| Compound | Symmetry | Method | Mean Bader charge (Pd) [e] | Mean Bader charge (Zn) [e] |
|---|---|---|---|---|
| PdZn15 | P-6m2 | r2SCAN meta-GGA | -0.67 | 0.04 |